According to RPBE at r2SCAN's lattice, a nearest-neighbor N_{O}–V_{Ga} pair in beta-Ga2O3 (charge state +3, 4-fold coordinated Ga site and 3-fold coordinated O site, C1 symmetry but close to Cs) (remark: the defect's name may not fit its relaxed structure) has a mean N–O distance (defect N to 3 O neighbours) of 1.348 Å.